Calculated properties

- AlInCdO4 [Imma, orthorhombic]: SevenNet-l3i5 (machine-learned potential) bulk modulus K 147 GPa
- ZnBi2PbO6 [R3]: MACE-MPA-0 (machine-learned potential) wavenumber of the lowest-lying optical phonon at the Brillouin zone centre (negative if imaginary) 76.96 cm^-1
- rhombohedral Sb, (0001)-plane biaxial strain: +2%, cell clamped out of plane: PBE+SOC (remark: doubtful) density of states within about 0.2 eV of the Fermi energy 0.073 states/eV per atom
- CoSe [P63/mmc], on the lattice of TiSe: DFT-PBE mean nearest-neighbour distance 2.608 Å, Co-site bond length averaged over the 6 nearest neighbours 2.608 Å
- ReGa2 [P63/mmc]: SCAN density of states within about 0.2 eV of the Fermi energy 0.326 states/eV per atom
- MoTi [Cmmm, orthorhombic], under uniaxial strain of -0.5% in the [010] direction: DFT (LDA) (remark: without LO-TO splitting) top zone-centre optical mode 244 cm^-1
- Sn3HfS8 [R-3m, rhombohedral], +1.5% equibiaxial strain in (0001): PBE0@PBE theoretical E_g 2.26 eV
- CdO [F-43m]: PBE0 theoretical minimum direct band gap 1.482 eV [observed: CdO (rocksalt, Fm-3m): smallest direct gap = 2.35 eV (direct optical gap)]